First-principles data

## monoclinic ZrO<sub>2</sub> (space group P2<sub>1</sub>/c, monoclinic), point defect Tc<sub>Zr</sub>, charge -1, spin 1, about C1 symmetry, nucleus: O with 1 Tc at 2.00 Å and 2 Zr at 2.06 to 2.10 Å, 2.0 Å from the atom with the most spin
HSE06 hybrid DFT results
principal component of A(¹⁷O) with the smallest absolute value: -1.17 MHz
intermediate-magnitude principal value of the ¹⁷O hyperfine tensor: 5.18 MHz
largest-magnitude principal value of the ¹⁷O hyperfine tensor: -7.63 MHz
core-polarization contribution to the ¹⁷O isotropic hyperfine coupling constant: 2.82 MHz

## a-In–Ga–Zn–O with cation ratio In:Ga:Zn = 1:4:1, In atom (with a share of the trapped electrons; neighbours O at 2.16, 2.17, 2.24 and 2.31 Å; nearest metal Ga at 2.94 Å; 1.8 Å from the defect) at an O vacancy holding one H (charge -1; as H on metal; the missing O was bonded to 1 In and 2 Ga; nearest metals In at 1.8 Å, Ga at 1.8 Å, Ga at 2.4 Å, Ga at 3.2 Å and Ga at 3.3 Å)
HSE06 ΔSCF on r2SCAN geometries results
remark: not checked against measurements; a learned potential made the glass; metals trap two of the electrons, and in HSE06 such forms are almost never as stable as charge +1; without the cell's charged background, about 0.2 eV higher per unit of positive charge
E<sub>B</sub>(In 3d) − ⟨E<sub>B</sub>(In 3d, defect-free film)⟩: -0.65 eV

## a single Co adatom on one layer of pseudomorphic Au on Ru(0001)
transition-state theory on RPBE with r2SCAN+rVV10's prefactor results
remark: not checked against measurements; the added element's arrangement is assumed; the prefactor is assumed, and may be tenfold off
exchange frequency per pathway with a surface atom at 25 °C: 42000 s⁻¹
exchange frequency per pathway with a surface atom at 100 °C: 1.5e+06 s⁻¹

## (001) face of bare monoclinic WO<sub>3</sub>, ordered monolayer of the thiol C6HF5S (R-SH → RS* + H*, R = pentafluorophenyl, H* on a surface anion), coverage 3.69 molecules nm⁻², 2 per surface cell
BEEF-vdW on rev-vdW-DF2 geometries results
remark: this kind of calculation missed its lab check; such changes were mostly too negative; protons moved, so the layer isn't quite the equation's product
work function change upon coating (vacuum level shift, no band bending): -0.15 eV